DFT (r2SCAN) predicts that a Cu substitutional on Zn (CuZn) in hexagonal Hf3 Pd3 Zn2 (P6_3/mcm) (1 out of 8) (remark: doubtful: the average over energy may be far from the value at the Fermi level itself, and can even change the other way) has an average DOS within approximately ±0.4 eV of the Fermi level of 0.612 states/eV per atom.
r2SCAN+SOC gives the (110) surface of V2Rh3 (Immm) (4.3 Å film) a γ_surf of 2.2 J m-2.
HISS gives a (010)-oriented monoclinic Co1 La1 N3 surface (C2/m) (8.0-Å-thick slab) an IP of 3.4 eV.
DFT-PBEsol gives a Fe substitutional on Co (FeCo) in tetragonal Al8 Co1 Cu1 Ru6 (P4/mmm) (1 out of 4) an average DOS within approximately ±0.4 eV of the Fermi level of 0.611 states/eV per atom, an electron spin polarization in an energy window around E_F of -8.13 % and a maximum spin magnetic moment on a single atom of 2.144 μ_B.
hybrid DFT (HSE06) gives a neutral S monovacancy (VS) in rhombohedral Cs3 P1 S3 (R3m) (28-atom supercell, elemental reference states) an energy of formation of 2.4 eV.
DFT-PBEsol predicts that Cr substituting for Ta (site 1 of 2) in SrTa4O11 (P6322) (1 in 8) has a substitutional energy of 5.2 eV.
SevenNet-l3i5+D3(BJ) (machine-learned potential) predicts that a Sb substitutional on Si (SbSi) in ilmenite-type ZnSiO3 (R-3) (1 out of 8) has a substitutional energy of 5.2 eV.
DFT (r2SCAN) predicts that a neutral H interstitial (H_i) in monoclinic Mn6 N1 (C2/m) (supercell of 28 atoms) has an average DOS within approximately ±0.4 eV of the Fermi level of 1.070 states/eV per atom.
N12 predicts that orthorhombic Ge1 Ni1 Ta1 (Pnma) has an average DOS within approximately ±0.4 eV of the Fermi level of 0.560 states/eV per atom.
DFT (r2SCAN) predicts that tetragonal Ni8 Ru1 (I4/mmm) has a cell length a of 7.475 angstrom, a unit cell dimension c of 3.540 angstrom, a mass density of 9.581 g/cm³, an average distance from each atom to its closest neighbor of 2.471 angstrom and a mean separation ⟨d⟩ between nickel and its 12 closest neighbors of 2.494 angstrom.
DFT (r2SCAN) predicts that the (101) surface of Ba4SnF10 (I4/m) (10.3 Å film) has a γ_surf of 0.5 J m-2.
r2SCAN+D4+SOC predicts that a sheet of AlAsSiS (P3m1) (3 layers) has an energy of cleavage of 0.3 J m-2.
PET-OMat-S (machine-learned potential) gives cubic Ni1 Pt3 Si4 Ta4 (P-43m) an enthalpy of formation of -0.3 eV per atom.
DFT (r2SCAN) predicts that a neutral S monovacancy (VS) (site 10 of 10) in trigonal Hf1 Pt2 S10 Sn2 (P3m1) (45-atom supercell, elemental reference states) (remark: doubtful: it includes the strain energy of another functional's geometry) has an energy of formation of 4.3 eV.
DFT-PBEsol predicts that the (110) surface of Ir2Co2NiAl5 (P2/m) (5.3 Å film) has an average DOS within approximately ±0.2 eV of the Fermi level of 0.610 states/eV per atom.
DFT-PBEsol gives orthorhombic Al1 F5 V1 (Immm) an enthalpy of formation of -3.0 eV per atom.
rev-vdW-DF2 predicts that monoclinic Bi4 S1 Se5 (Cm) has an enthalpy of formation of -0.4 eV per atom.
PET-OMat-S (machine-learned potential) gives a Sb substitutional on Te (SbTe) (site 2 of 3) in monoclinic Pb2 Se1 Te1 (Pm) (1 out of 6) a substitutional energy of 1.3 eV.
HSE06+D3 predicts that an ultrathin sheet of monoclinic Hf1 S1 Se3 Zr1 (Cm) (3-layer) has a calculated band gap E_g of 1.2 eV.
vdW-DF-cx gives a (010)-oriented monoclinic Co6 Fe1 Ga3 surface (P2_1/m) (4.0-Å-thick slab) a magnetic moment of 1.0 μB/atom.
rev-vdW-DF2 gives Te2O3Cl2 (P-1) a mean atomic volume of 20 Å3/atom.
r2SCAN+rVV10 gives the (001) surface of Co4GaSe8 (F-43m) (15.0 Å film) a γ_surf of 0.5 J m-2.
HSE06+D3(BJ) gives a Bi substitutional on Sn (BiSn) (site 5 of 5) in orthorhombic Cd1 O8 Sn7 (Amm2) (Bi doping level: 14.3%) a calculated E_gap (HOMO-LUMO) of 0.000 eV.
hybrid DFT (HSE06) gives a neutral Ti monovacancy (VTi) in cubic Al2 N1 Ti6 (Fm-3m) (36-atom supercell, elemental reference states) (remark: doubtful: it includes the strain energy of another functional's geometry) an energy of formation of 2.4 eV.